DFT results

(100)-oriented δ-ZnCl₂ surface, reaction Zn(CH3CN)* + 2 Cl* → Zn vacancy + ZnCl2(CH3CN)(g) at a top Zn atom (originally bonded to 4 Cl), 1.82 nm^2 surface supercell
functional: rev-vdW-DF2//r2SCAN+rVV10
remark: not checked against measurements
desorption energy of the etch product: 2.09 eV

hydrogen interstitial (H_i) in amorphous In-Zn oxide with In:Zn = 1:2, simulation cell of 156 atoms, sample ID 7, Fermi level at the conduction band bottom, energies vs. ½H₂
functional: HSE06 (relaxed in HSE06)
remark: a learned potential made the glass; not checked against measurements; corrected for the glass's own relaxation
formation energy at the most stable site (charge +1): -1.22 eV

AlN (aluminum nitride) (P6₃mc), He interstitial at the (112̄0) prismatic stacking fault, displacement vector 1/2[11̄01], charge state 0
functional: PBEsol on r2SCAN geometries
remark: not checked against measurements
segregation energy (on the lowest site in the fault, negative if bound): -0.999 eV

α-cristobalite SiO₂(101) with a single-silanol density of 4.9 nm⁻², loss peak (mostly the bend of OH bonded to Si) in the infrared difference spectrum (after less before, reacting groups only, field normal to the surface, 20 cm-1 line width) of the step O-Hf(C5H5)(NMe2)2* → O-HfH(C5H5)(NMe2)* + MeN=CH2 (earlier: HfCp(NMe2)3 binds at O-H and loses NMe2 as HNMe2), supercell cross-section 1.6 nm²
functional: r2SCAN+rVV10
remark: not checked against measurements; the product may have lower forms
infrared intensity lost (per cell, as that of one line of the same height): 38 km/mol

TiSi₂ (titanium disilicide) (Fddd), vacancy-mediated lanthanum diffusion, substituting for Si, as a complex with a vacant Si site, axes ordered a < b < c
functional: r2SCAN
remark: not checked against measurements; activation energies built on it missed their lab check
migration barrier (in all three dimensions): 2.10 eV
top of the highest hop in which the guest moves (above the lowest guest-vacancy pair): 1.49 eV

magnesium–strontium neutral-atom pair in isolation, putative electronic ground state
functional: scalar-relativistic r2SCAN
energy of the next electron configuration found above the lowest (1.6 Å apart): 0.84 eV
energy of the next electron configuration found above the lowest (1.8 Å apart): 0.70 eV
energy of the next electron configuration found above the lowest (2 Å apart): 0.45 eV
energy of the next electron configuration found above the lowest (2.2 Å apart): 0.14 eV
energy of the next electron configuration found above the lowest (2.4 Å apart): 0.18 eV
energy of the next electron configuration found above the lowest (2.6 Å apart): 0.42 eV

the reaction SiHCH2CHCH2* → CH2CHCH2* + SiH* on Co/Si-terminated CoSi(100)
functional: harmonic transition-state theory on optB88-vdW//rev-vdW-DF2
remark: the same calculation in rev-vdW-DF2 missed its lab check on barriers
log10 of the forward rate constant in s⁻¹ (200 °C): 2.0
log10 of the forward rate constant in s⁻¹ (300 °C): 3.9
log10 of the forward rate constant in s⁻¹ (400 °C): 5.2
log10 of the backward rate constant in s⁻¹ (300 °C, per site at unit coverages): 5.6

InGaZnO₄ in the amorphous phase, O atom (bonded to 2 In and 2 Zn; 2.78 Å from the defect) at interstitial H (charge +1; as a hydroxyl; nearest metals Ga at 2.4 Å, Zn at 2.5 Å, Zn at 2.7 Å, Zn at 2.8 Å and Ga at 2.9 Å)
functional: HSE06 on r2SCAN geometries
remark: such values missed their lab check; a learned potential made the glass; includes a lasting rearrangement of the glass
quadrupole coupling C_Q of ¹⁷O: 3.19 MHz